compound  theory  remark  N-H bond length within the adsorbate [Å]
Mo/N-terminated β-Mo2N(001) with adsorbed Mo(HCl)(NH2)Cl  rev-vdW-DF2  some starts fell apart, so it may be short-lived  1.03